First-principles data

* Cr2Pd8As (Immm, No. 71): DFT (r2SCAN) Bader partial charge averaged over Cr sites 0.99 e, Bader partial charge averaged over Pd sites -0.28 e, Bader partial charge averaged over As sites 0.29 e
* C14H13ClN2PdS (P-1, No. 2): r2SCAN+rVV10 Bader partial charge averaged over N sites -0.58 e, Bader partial charge averaged over H sites 0.06 e, Bader partial charge averaged over Pd sites 0.57 e, Bader partial charge averaged over C sites 0.02 e, Bader partial charge averaged over S sites 0.11 e, Bader partial charge averaged over Cl sites -0.60 e
* KTl2SrBr5 (Cmc21, No. 36): r2SCAN+rVV10 Bader partial charge averaged over K sites 0.83 e, Bader partial charge averaged over Tl sites 0.69 e, Bader partial charge averaged over Sr sites 1.58 e, Bader partial charge averaged over Br sites -0.76 e
* Sr2FeGa3 (P63/mmc): DFT (r2SCAN) interband ε2 at 0.5 eV 48, interband ε2 at 0.75 eV 49, interband ε2 at 1 eV 52, interband ε2 at 1.25 eV 38, interband ε2 at 1.5 eV 31, interband ε2 at 2 eV 15
* SrCaV2O6 (Pmc21, No. 26): r2SCAN+U stiffness coefficient c11 255 GPa, stiffness coefficient c12 122 GPa, stiffness coefficient c13 134 GPa, stiffness coefficient c22 312 GPa, stiffness coefficient c23 107 GPa, stiffness coefficient c33 312 GPa
* Y3CoSn3 (C2/m, No. 12): DFT (r2SCAN) net magnetization 0.00 μ_B/atom
* C10H15CaNO9P2 (P-1, No. 2): r2SCAN+rVV10 nearest-neighbour Ca–O distance 2.28 Å
* Tl2MgGeSe4 (I-42m, No. 121): r2SCAN+rVV10 nearest-neighbour Ge–Se distance 2.38 Å, nearest-neighbour Mg–Se distance 2.60 Å, nearest-neighbour Tl–Tl distance 3.29 Å
* Li5UO5 (C2/m, No. 12): r2SCAN+U V/N 11.2 Å3/atom
* C17H10AgF5N4O2 (P-1): r2SCAN+rVV10 hull distance 345 meV atom⁻¹, crystal binding energy relative to isolated atoms 5.11 eV/atom, calculated density 2.10 g/cm³
* V4NiRu5 (P4/mmm, No. 123): DFT (r2SCAN) σ_abs/V for a small spherical nanoparticle in water at λ = 400–700 nm 6.5 μm²/μm³, σ_abs/V for a small spherical nanoparticle in water at λ = 700–1350 nm 3.0 μm²/μm³
* NaV6O11 (Cmc21, No. 36): r2SCAN+U shifted to the HSE06 gap theoretical absorption onset relative to the band gap 0.03 eV, E_onset (direct absorption, α = 10/μm) 1.53 eV, direct absorption coefficient at 589 nm 26 per μm, ideal solar cell efficiency for a 0.5 μm thick absorber with direct absorption only 32.0 %
* C16H16BeN2O3 (P-1, No. 2): r2SCAN+rVV10 shifted to the HSE06 gap E_onset (direct absorption, α = 1/μm) 3.26 eV, theoretical absorption onset relative to the band gap 0.06 eV, E_onset (direct absorption, α = 10/μm) 3.49 eV, direct absorption coefficient at 589 nm 0.00 per μm, ideal solar cell efficiency for a 0.5 μm thick absorber with direct absorption only 2.5 %
* CaBi2ScO6 (R3, No. 146): DFT (r2SCAN) 6s-projected electron count per Bi site in the occupied bands 1.6, occupied Bi 6s band center relative to the valence band maximum -8.72 eV, 6p-projected electron count per Bi site in the occupied bands 1.3, occupied Bi 6p band center relative to the valence band maximum -4.23 eV, 3d-projected electron count per Sc site in the occupied bands 1.2, occupied Sc 3d band center relative to the valence band maximum -3.17 eV
* Mn3NiAl4 (P4/mmm): DFT (r2SCAN) average Bader volume of Mn 15.7 Å3, average Bader volume of Ni 18.3 Å3, average Bader volume of Al 10.2 Å3
* Sc4NSe3 (Cmmm): DFT (r2SCAN) stiffness coefficient c11 181 GPa, stiffness coefficient c12 64.1 GPa, stiffness coefficient c13 73.2 GPa, stiffness coefficient c22 189 GPa, stiffness coefficient c23 40.3 GPa, stiffness coefficient c33 196 GPa